First-principles data

compound	case	functional	remark	result
Si$_{0.5}$Ge$_{0.5}$(100) passivated with OH on the Si end and H on the Ge end of every dimer, switching sides from one dimer to the next in the row	surface Ge atom (bonded to H and 2 Si, and to C of the adsorbate; 1.4 Å below the adsorbate-free surface's top heavy atom) beside reacted C2H4 (inserted into a surface Ge-Si bond), 0.82 nm⁻² coverage	r²SCAN ΔSCF on r²SCAN+rVV10 geometries	one random arrangement of the alloy; a 3p hole stands in for the 3d one; other products may be lower	Ge 3d5/2 binding energy (referenced to the vacuum level of the adsorbate-free surface, calibrated to one measured line) 33.74 eV; binding energy offset of the germanium 3d5/2 photoemission peak from the substrate's own peak 0.42 eV; initial-state Ge 3d5/2 chemical shift referenced to the substrate signal 0.01 eV; final-state contribution to the Ge 3d5/2 core-level shift relative to the substrate peak 0.41 eV
Ge(100)-(2×1) with one OH and one H coadsorbed on each dimer in a non-alternating arrangement along the row	surface Ge atom (bonded to O and 2 Ge, and to O of the adsorbate; 1.6 Å below the adsorbate-free surface's top heavy atom) beside reacted N2O (split into N2 (with no bond to the surface) and O (on Ge)), 0.78 nm⁻² coverage	PBEsol ΔSCF on r²SCAN+rVV10 geometries	a 3p hole stands in for the 3d one; other products may be lower	Ge 3d5/2 binding energy (referenced to the vacuum level of the adsorbate-free surface, calibrated to one measured line) 34.73 eV; binding energy offset of the germanium 3d5/2 photoemission peak from the substrate's own peak 0.86 eV
bare (111)-oriented iridium surface	Ge atom (bonded to 4 Cl, and to Ir of the surface) of intact adsorbed GeCl4, 0.98 nm⁻² coverage	PBEsol ΔSCF on r²SCAN+rVV10 geometries	its lab check passed, but had no case like this; partly dissociated, with a bond stretched by over 18%; a 3p hole stands in for the 3d one; at best metastable, as a reacted form is lower	Ge 3d5/2 BE (vs. E$_{F}$, one-point calibration to experiment) 30.16 eV